Simulation summary

Formula & Symmetry & Case & Theory & Binding energy (positive if they attract) (Cl_C(+3) + Sc_Si(-1) → Cl_C–Sc_Si(+2)) [eV] & Binding energy (positive if they attract) (Cl_C(+2) + Sc_Si(-1) → Cl_C–Sc_Si(+1)) [eV] & Binding energy (positive if they attract) (Cl_C(+1) + Sc_Si(-1) → Cl_C–Sc_Si(0)) [eV] & Binding energy (positive if they attract) (Cl_C(0) + Sc_Si(-1) → Cl_C–Sc_Si(-1)) [eV] & Binding energy (positive if they attract) (Cl_C(-1) + Sc_Si(-1) → Cl_C–Sc_Si(-2)) [eV] \\
\hline
4H-SiC & P6$_3$mc & substitutional scandium on the silicon site neighboring substitutional chlorine on the carbon site & HSE & 2.25 & 1.86 & 1.40 & 0.96 & 0.74 \\